beta-Y2Si2O7, neutral vacancy on the O sublattice (V(O)) (site 1 of 3), 33-atom supercell, elemental reference states by MACE-MPA-0 (machine-learned potential) → formation energy E_f 6.31 eV
1T-NiTe2, neutral vacancy on the Ni sublattice (V(Ni)), 27-atom simulation cell, Ni-rich chemical potentials by LAK (remark: doubtful: it includes the strain energy of another functional's geometry) → formation energy E_f 1.17 eV
Sc3InAl2N6 in P3m1, neutral N vacancy (site 4 of 6), 48-atom cell, from the pure elements by DFT-PBE (remark: doubtful: it includes the strain energy of another functional's geometry) → formation energy E_f 1.59 eV
TiHfN in Cmmm, orthorhombic, neutral vacancy on the Ti sublattice (V(Ti)), 24-atom supercell, elemental reference states by DFT-PBEsol → formation energy E_f 3.72 eV